Computed values

adsorbate-free Ni(111) surface, ordered monolayer of the carboxylic acid C7H5F9O2 (R-COOH → RCOO* + ½ H2, R = 1H,1H,2H,2H-perfluorohexyl), 2.75 molecules/nm², 1 per cell by r²SCAN+rVV10 on rev-vdW-DF2 geometries (remark: not checked against measurements; uncertain by about 0.2 μB) -> m_spin(coated FM slab) − m_spin(uncoated FM slab) 0.4 μB per molecule
adsorbate-free Co(0001) surface, ordered monolayer of the carboxylic acid C19H38O2 (R-COOH → RCOO* + ½ H2, R = octadecyl), 5.44 molecules/nm², 2 per cell by optB88-vdW on rev-vdW-DF2 geometries (remark: not checked against measurements; uncertain by about 0.2 μB) -> m_spin(coated FM slab) − m_spin(uncoated FM slab) -0.1 μB per molecule